Calculated properties

## trigonal tantalum heminitride (Ta<sub>2</sub>N) (P-3m1)
GGA-PBEsol results
V/N: 13.2 Å3/atom

## tetragonal ordered PbHf<sub>0.5</sub>Ti<sub>0.5</sub>O<sub>3</sub> (P4/mmm), external pressure of 2.5 GPa
MACE-MPA-0 (machine-learned potential) results
V/N: 13.3 Å3/atom